Simulation summary

a-SiO2 (4.1 OH/nm²), reaction [C2H3O2]* + CoCp(CO)2 → [C2H3O2]Co(C5H5)(CO)* + CO (CoCp(CO)2 = dicarbonyl(cyclopentadienyl)cobalt) at a full inhibitor layer of acetic acid (bound by AcOH + OH* → C2H3O2* + H2O; 3.4 per nm²), surface cell area 1.45 nm², p = 10 Pa by transition-state theory on ωB97M-V//r2SCAN+rVV10 (remark: not checked against measurements; an unconfirmed saddle; its electronic state is in doubt; one patch of a glass that a learned potential made; the slab has a lower form; with estimated vibrations) → log10 of the site-normalised net rate (s⁻¹) at 150 °C, parallel reactions not considered -12.1, log10 of the site-normalised net rate (s⁻¹) at 250 °C, parallel reactions not considered -9.8, log10 of the site-normalised net rate (s⁻¹) at 350 °C, parallel reactions not considered -8.3
Si0.5Ge0.5(100)(2×1) at 1 ML H coverage (one H on each dimer atom), reaction Si-H* + GeCl4 → Si-Cl* + GeHCl3, surface cell area 1.22 nm², p = 10 Pa by transition-state theory on HSE06-D3(BJ)//r2SCAN+rVV10 (remark: r2SCAN+rVV10 missed its lab check on sticking probabilities; one random arrangement of the alloy; with estimated vibrations) → log10 of the site-normalised net rate (s⁻¹) at 150 °C, parallel reactions not considered -9.8, log10 of the site-normalised net rate (s⁻¹) at 250 °C, parallel reactions not considered -7.8, log10 of the site-normalised net rate (s⁻¹) at 350 °C, parallel reactions not considered -6.4, log10 of the site-normalised net rate (s⁻¹) at 450 °C, parallel reactions not considered -5.4
(2×1)-O/W(110) with 1/2 ML of O at 3-fold sites, reaction [C4H9S]* + Hf(NMe2)4 → NMe2* + [C4H9S]Hf(NMe2)3 (Hf(NMe2)4 = tetrakis(dimethylamido)hafnium) at a full inhibitor layer of butanethiol (bound by BuSH → C4H9S* + ½ H2; 5.3 per nm²), surface cell area 1.70 nm², p = 10 Pa by transition-state theory on rev-vdW-DF2//r2SCAN+rVV10 (remark: not checked against measurements; an inhibitor lifts off the surface, over an unknown barrier; from a constrained structure, not a true saddle; the final products' energy is unknown; with estimated vibrations) → log10 of the site-normalised net rate (s⁻¹) at 150 °C, parallel reactions not considered -76.8, log10 of the site-normalised net rate (s⁻¹) at 250 °C, parallel reactions not considered -63.5, log10 of the site-normalised net rate (s⁻¹) at 350 °C, parallel reactions not considered -54.4
bare TiN(100) surface, reaction Mo(CO)6 → Mo(CO)5* + CO* at a full inhibitor layer of butanoic acid (bound by nPrCOOH → C4H7O2* + ½ H2; 5.6 per nm²), less one molecule per cell,, surface cell area 1.78 nm², p = 10 Pa by transition-state theory on optB88-vdW//r2SCAN+rVV10 (remark: not checked against measurements; a product has no bond to the surface, and might desorb; from a constrained structure, not a true saddle; the product can fall back, so it assumes a further step that takes 1 s; with estimated vibrations) → log10 of the site-normalised net rate (s⁻¹) at 150 °C, parallel reactions not considered -22.0, log10 of the site-normalised net rate (s⁻¹) at 250 °C, parallel reactions not considered -20.8, log10 of the site-normalised net rate (s⁻¹) at 350 °C, parallel reactions not considered -20.0
amorphous Si3N4 with surface densities of 4.3 NH2 and 4.3 NH per nm², reaction N-H* + HfCp(NMe2)3 → N-Hf(C5H5)(NMe2)2* + HNMe2 (HfCp(NMe2)3 = (cyclopentadienyl)tris(dimethylamido)hafnium) at a full inhibitor layer of octylphosphonic acid (bound by OctPO3H2 + NH2* → PC8H18O3* + NH3; 4.3 per nm²), surface cell area 1.16 nm², p = 10 Pa by transition-state theory on r2SCAN+rVV10 (remark: not checked against measurements; from a constrained structure, not a true saddle; its edge-sharing tetrahedra may be unusually reactive; one patch of a glass that a learned potential made; other bonds change too; the final products' energy is unknown; the slab has a lower form; with estimated vibrations) → log10 of the site-normalised net rate (s⁻¹) at 150 °C, parallel reactions not considered -167.8, log10 of the site-normalised net rate (s⁻¹) at 250 °C, parallel reactions not considered -136.6, log10 of the site-normalised net rate (s⁻¹) at 350 °C, parallel reactions not considered -115.3
amorphous Si2N2O surface terminated with 1.7 NH2, 3.4 OH and 3.4 NH groups per nm², reaction O-[C3H9Si]* + Hf(NMe2)4 → O-Hf(NMe2)3* + [C3H9Si]NMe2 (Hf(NMe2)4 = tetrakis(dimethylamido)hafnium) at a full inhibitor layer of (dimethylamino)trimethylsilane (bound by SiMe3(NMe2) + H* → SiC3H9* + C2H7N; 2.5 per nm²), less one molecule per cell,, surface cell area 1.18 nm², p = 10 Pa by transition-state theory on r2SCAN+rVV10 (remark: not checked against measurements; from a constrained structure, not a true saddle; its edge-sharing tetrahedra may be unusually reactive; one patch of a glass that a learned potential made; the slab has a lower form; with estimated vibrations) → log10 of the site-normalised net rate (s⁻¹) at 150 °C, parallel reactions not considered -27.0, log10 of the site-normalised net rate (s⁻¹) at 250 °C, parallel reactions not considered -23.1, log10 of the site-normalised net rate (s⁻¹) at 350 °C, parallel reactions not considered -20.5
chlorinated monoclinic HfO2(-111) surface with 2.3 terminal and 6.9 bridging Cl atoms per nm², reaction Ru(tmm)(CO)3 → Ru(tmm)(CO)2* + CO (Ru(tmm)(CO)3 = tricarbonyl(trimethylenemethane)ruthenium), surface cell area 1.31 nm², p = 10 Pa by transition-state theory on optB88-vdW//r2SCAN+rVV10 (remark: r2SCAN+rVV10 missed its lab check on sticking probabilities; includes the strain of a crowded layer) → log10 of the site-normalised net rate (s⁻¹) at 150 °C, parallel reactions not considered -13.4, log10 of the site-normalised net rate (s⁻¹) at 250 °C, parallel reactions not considered -10.6, log10 of the site-normalised net rate (s⁻¹) at 350 °C, parallel reactions not considered -8.7, log10 of the site-normalised net rate (s⁻¹) at 450 °C, parallel reactions not considered -7.3
bare Cu(111) slab, reaction Ru(PhEt)(Et-chd) → Ru(Et-chd)* + PhEt* (Ru(PhEt)(Et-chd) = (1-ethyl-1,4-cyclohexadiene)(ethylbenzene)ruthenium) at a full inhibitor layer of butanethiol (bound by BuSH → C4H9S* + ½ H2; 6.1 per nm²), surface cell area 1.48 nm², p = 10 Pa by transition-state theory on rev-vdW-DF2//r2SCAN+rVV10 (remark: not checked against measurements; a surface atom is drawn up, over an unknown barrier; from a constrained structure, not a true saddle; its electronic state is in doubt; the final products' energy is unknown; the top may be a constrained point on the way into the layer; with estimated vibrations) → log10 of the site-normalised net rate (s⁻¹) at 150 °C, parallel reactions not considered -37.0, log10 of the site-normalised net rate (s⁻¹) at 250 °C, parallel reactions not considered -29.8, log10 of the site-normalised net rate (s⁻¹) at 350 °C, parallel reactions not considered -24.9
AlN(0001), with NH2 on three in four of the top Al atoms and NH3 on the rest, carrying the product of N-H* + Ru(EtCp)(NC4H4) → N-Ru(EtCp)* + pyrrole, reaction Ru(EtCp)* + H2 → RuH(EtCp)* + H* (with that H on an atom that held the fragment), surface cell area 1.00 nm², p = 10 Pa by transition-state theory on r2SCAN+rVV10 (remark: not checked against measurements; the polar slab has an unscreened field; the precursor's own reaction is doubtful; the product can fall back, so it assumes a further step that takes 1 s) → log10 of the site-normalised net rate (s⁻¹) at 150 °C, parallel reactions not considered -10.8, log10 of the site-normalised net rate (s⁻¹) at 250 °C, parallel reactions not considered -10.9, log10 of the site-normalised net rate (s⁻¹) at 350 °C, parallel reactions not considered -10.9, log10 of the site-normalised net rate (s⁻¹) at 450 °C, parallel reactions not considered -10.9
bare Mo(110) slab, reaction MoF6 → MoF4* + F* + F* at a full inhibitor layer of (dimethylamino)trimethylsilane (bound by SiMe3(NMe2) → SiC5H14N* + ½ H2; 2.0 per nm²), less one molecule per cell,, surface cell area 1.54 nm², p = 10 Pa by transition-state theory on rev-vdW-DF2//r2SCAN+rVV10 (remark: not checked against measurements; from a constrained structure, not a true saddle; other bonds change too; with estimated vibrations) → log10 of the site-normalised net rate (s⁻¹) at 250 °C, parallel reactions not considered 4.2, log10 of the site-normalised net rate (s⁻¹) at 400 °C, parallel reactions not considered 4.1, log10 of the site-normalised net rate (s⁻¹) at 550 °C, parallel reactions not considered 4.1
bare TiC(100), reaction [C4H9S]* + Ru(tmm)(CO)3 → [C4H9S]Ru(tmm)(CO)2* + CO (Ru(tmm)(CO)3 = tricarbonyl(trimethylenemethane)ruthenium) at a full inhibitor layer of butanethiol (bound by BuSH → C4H9S* + H*; 2.5 per nm²), less one molecule per cell,, 1.21 nm² cell, gas at 10 Pa by transition-state theory on optB88-vdW//r2SCAN+rVV10 (remark: not checked against measurements; with estimated vibrations) → log10 of the site-normalised net rate (s⁻¹) at 150 °C, parallel reactions not considered -7.4, log10 of the site-normalised net rate (s⁻¹) at 250 °C, parallel reactions not considered -5.0, log10 of the site-normalised net rate (s⁻¹) at 350 °C, parallel reactions not considered -4.6
hydroxylated wurtzite ZnO(0001) (5.6 bridging OH/nm²), reaction Hf(NMe2)4 → Hf(NMe2)3* + NMe2* (Hf(NMe2)4 = tetrakis(dimethylamido)hafnium) at a full inhibitor layer of (dimethylamino)trimethylsilane (bound by SiMe3(NMe2) + H* → SiC3H9* + C2H7N; 2.8 per nm²), surface cell area 1.44 nm², p = 10 Pa by transition-state theory on optB88-vdW//r2SCAN+rVV10 (remark: not checked against measurements; an unconfirmed saddle; in the adsorbed product the ligand only bridges to the surface; the polar slab has an unscreened field; the product can fall back, so it assumes a further step that takes 1 s; with estimated vibrations) → log10 of the site-normalised net rate (s⁻¹) at 150 °C, parallel reactions not considered -31.8, log10 of the site-normalised net rate (s⁻¹) at 250 °C, parallel reactions not considered -29.6, log10 of the site-normalised net rate (s⁻¹) at 350 °C, parallel reactions not considered -28.2
disordered RuO2 layer on Ru(0001), with 3.8 OH per nm² (a model of ruthenium's native oxide), reaction [C4H10O3P]H* + Ru(EtCp)2 → [C4H10O3P]Ru(EtCp)* + EtCpH (Ru(EtCp)2 = bis(ethylcyclopentadienyl)ruthenium) at a full inhibitor layer of butylphosphonic acid (bound by BuPO3H2 + OH* → PC4H10O3* + H2O; 3.8 per nm²), surface cell area 1.57 nm², p = 10 Pa by transition-state theory on optB88-vdW//r2SCAN+rVV10 (remark: not checked against measurements; a spectator ligand has slipped on or left its metal; from a constrained structure, not a true saddle; its electronic state is in doubt; one patch of a glass that a learned potential made; with estimated vibrations) → log10 of the site-normalised net rate (s⁻¹) at 150 °C, parallel reactions not considered -20.4, log10 of the site-normalised net rate (s⁻¹) at 250 °C, parallel reactions not considered -16.7, log10 of the site-normalised net rate (s⁻¹) at 350 °C, parallel reactions not considered -14.1
Si(100)-(2×1), with one H on each dimer atom, carrying the product of MoOCl4 → MoOCl3* + Cl* (opening one of the surface's Si-Si bonds), reaction MoCl3(μ-O)* + H2 → MoHCl2(μ-O)* + HCl, surface cell area 1.18 nm², p = 10 Pa by transition-state theory on r2SCAN+rVV10 (remark: not checked against measurements; a lower path may exist; other bonds change too; the precursor's own reaction is doubtful) → log10 of the site-normalised net rate (s⁻¹) at 150 °C, parallel reactions not considered -8.4, log10 of the site-normalised net rate (s⁻¹) at 250 °C, parallel reactions not considered -6.4, log10 of the site-normalised net rate (s⁻¹) at 350 °C, parallel reactions not considered -5.0, log10 of the site-normalised net rate (s⁻¹) at 450 °C, parallel reactions not considered -3.9
clean TiSi2(001) with the C54 structure, reaction C4H12NSi* + H2O → C4H13NSi + OH* at a full inhibitor layer of bis(dimethylamino)dimethylsilane (bound by SiMe2(NMe2)2 → SiC4H12N* + C2H6N*; 1.3 per nm²), surface cell area 1.57 nm², p = 10 Pa by transition-state theory on rev-vdW-DF2//r2SCAN+rVV10 (remark: r2SCAN+rVV10 missed its lab check on layers' densities and losses; the slab has a lower form) → log10 of the site-normalised net rate (s⁻¹) at 150 °C, parallel reactions not considered 3.6, log10 of the site-normalised net rate (s⁻¹) at 250 °C, parallel reactions not considered 3.2, log10 of the site-normalised net rate (s⁻¹) at 350 °C, parallel reactions not considered 2.9, log10 of the site-normalised net rate (s⁻¹) at 450 °C, parallel reactions not considered 2.7
bare Ru(0001), reaction Al(iBu)3 → C12H26Al* + H* (by C-H scission; Al(iBu)3 = triisobutylaluminium) at a full inhibitor layer of aniline (bound by aniline → C6H6N* + ½ H2; 1.9 per nm²), 1.57 nm² cell, gas at 10 Pa by transition-state theory on r2SCAN+rVV10 (remark: not checked against measurements; assumes that the H is carried off; with estimated vibrations) → log10 of the site-normalised net rate (s⁻¹) at 150 °C, parallel reactions not considered -1.1, log10 of the site-normalised net rate (s⁻¹) at 250 °C, parallel reactions not considered 1.6, log10 of the site-normalised net rate (s⁻¹) at 350 °C, parallel reactions not considered 3.4
amorphous MoO3 with 4.1 OH per nm² (a model of molybdenum's native oxide), carrying the product of O-H* + Mo(NtBu)2(NMe2)2 → O-Mo(NtBu)2(NMe2)* + HNMe2, reaction Mo(NtBu)2(NMe2)* + H2 → MoH(NtBu)(NHtBu)(NMe2)*, surface cell area 1.46 nm², p = 10 Pa by transition-state theory on HSE06-D3(BJ)//r2SCAN+rVV10 (remark: not checked against measurements; from a constrained structure, not a true saddle; one patch of a glass that a learned potential made; the product can fall back, so it assumes a further step that takes 1 s; with estimated vibrations) → log10 of the site-normalised net rate (s⁻¹) at 150 °C, parallel reactions not considered -9.8, log10 of the site-normalised net rate (s⁻¹) at 250 °C, parallel reactions not considered -7.2, log10 of the site-normalised net rate (s⁻¹) at 350 °C, parallel reactions not considered -7.1, log10 of the site-normalised net rate (s⁻¹) at 450 °C, parallel reactions not considered -7.5
Ge(100)-(2×1), with one H on each dimer atom, reaction Ge-H* + Hf(NMe2)4 → Ge-Hf(NMe2)3* + HNMe2 (Hf(NMe2)4 = tetrakis(dimethylamido)hafnium), 1.28 nm² cell, gas at 10 Pa by transition-state theory on optB88-vdW//r2SCAN+rVV10 (remark: r2SCAN+rVV10 missed its lab check on sticking probabilities) → log10 of the site-normalised net rate (s⁻¹) at 150 °C, parallel reactions not considered 3.6, log10 of the site-normalised net rate (s⁻¹) at 250 °C, parallel reactions not considered 2.5, log10 of the site-normalised net rate (s⁻¹) at 350 °C, parallel reactions not considered 1.7, log10 of the site-normalised net rate (s⁻¹) at 450 °C, parallel reactions not considered 1.2
bare Co(0001) slab, reaction Ru(EtCp)(dmpd) → Ru(EtCp)* + dmpd* (Ru(EtCp)(dmpd) = (2,4-dimethylpentadienyl)(ethylcyclopentadienyl)ruthenium), surface cell area 0.84 nm², p = 10 Pa by transition-state theory on r2SCAN+rVV10 (remark: this method missed its lab check on sticking probabilities; a lower, reacted state exists; crowded by its periodic images; the product can fall back, so it assumes a further step that takes 1 s; with estimated vibrations) → log10 of the site-normalised net rate (s⁻¹) at 150 °C, parallel reactions not considered 4.2, log10 of the site-normalised net rate (s⁻¹) at 250 °C, parallel reactions not considered 4.1, log10 of the site-normalised net rate (s⁻¹) at 350 °C, parallel reactions not considered 3.9, log10 of the site-normalised net rate (s⁻¹) at 450 °C, parallel reactions not considered 3.0
hydroxylated m-ZrO2(-111) with 4.5 bridging OH/nm², reaction Zr(NMe2)4 → Zr(NMe2)3* + NMe2* (Zr(NMe2)4 = tetrakis(dimethylamido)zirconium) at a full inhibitor layer of acetylacetone (enol) (bound by Hacac + OH* → C5H7O2* + H2O; 3.0 per nm²), surface cell area 1.33 nm², p = 10 Pa by transition-state theory on ωB97M-V//r2SCAN+rVV10 (remark: not checked against measurements; from a constrained structure, not a true saddle; the final products' energy is unknown; with estimated vibrations) → log10 of the site-normalised net rate (s⁻¹) at 150 °C, parallel reactions not considered -41.5, log10 of the site-normalised net rate (s⁻¹) at 250 °C, parallel reactions not considered -35.2, log10 of the site-normalised net rate (s⁻¹) at 350 °C, parallel reactions not considered -30.9
hydroxylated hexagonal La2O3(0001), with 10.0 OH per nm², reaction O-H* + MoO2Cl2 → O-MoOCl2(OH)*, 1.20 nm² cell, gas at 10 Pa by transition-state theory on HSE06-D3(BJ)//r2SCAN+rVV10 (remark: r2SCAN+rVV10 missed its lab check on sticking probabilities; a higher saddle may lie on the way; includes a surface proton's move; other bonds change too; the product can fall back, so it assumes a further step that takes 1 s; the saddle may be that of another motion; the slab has a lower form; the surface has many forms, and lower ones may exist; with estimated vibrations) → log10 of the site-normalised net rate (s⁻¹) at 150 °C, parallel reactions not considered -9.3, log10 of the site-normalised net rate (s⁻¹) at 250 °C, parallel reactions not considered -7.4, log10 of the site-normalised net rate (s⁻¹) at 350 °C, parallel reactions not considered -6.2, log10 of the site-normalised net rate (s⁻¹) at 450 °C, parallel reactions not considered -5.3
bare NiAl(110) surface, reaction MoCl5 → MoCl4* + Cl* at a full inhibitor layer of butanethiol (bound by BuSH → C4H9S* + ½ H2; 6.5 per nm²), surface cell area 0.92 nm², p = 10 Pa by transition-state theory on r2SCAN+rVV10 (remark: not checked against measurements; a higher saddle may lie on the way; a surface atom is drawn up, over an unknown barrier; an unconfirmed saddle; the adsorbed precursor is ionized, so this holds only at about one per cell; the inhibitors move aside, over an unknown barrier; the product can fall back, so it assumes a further step that takes 1 s; with estimated vibrations) → log10 of the site-normalised net rate (s⁻¹) at 250 °C, parallel reactions not considered -17.4, log10 of the site-normalised net rate (s⁻¹) at 400 °C, parallel reactions not considered -16.6, log10 of the site-normalised net rate (s⁻¹) at 550 °C, parallel reactions not considered -16.1